LiCu in Fd3̄m was studied in r²SCAN, where its atomic volume equals 13 Å3/atom.
CaCu₉Si₂ in I4₁/amd was studied in r²SCAN, where its density ρ equals 6.97 g/cm^3, its energy relative to competing phases equals 23 meV per atom, its atomisation energy per atom equals 4.03 eV/atom and its density of states at the Fermi energy equals 0.40 per eV per atom.
Within r²SCAN, TiPd₃Al in Cmcm is found to have a density ρ of 8.82 g/cm^3, an energy relative to competing phases of -3 meV per atom, an atomisation energy per atom of 4.88 eV/atom and a density of states at the Fermi energy of 0.54 per eV per atom.
Cu₂GaAlTe₄ in I4̄ was studied in r²SCAN, where its atomic volume equals 27 Å3/atom.